Simulation summary

Cs2AgYCl6 (space group Fm-3m) was studied in PBEsol, where its formation enthalpy equals -1.92 eV/atom.